First-principles data

Crystal  Symmetry  Functional  Volume per atom [Å^3/atom]
TiW$_{5}$  C2/m, monoclinic  PET-OMAD-S (machine-learned potential)  15.6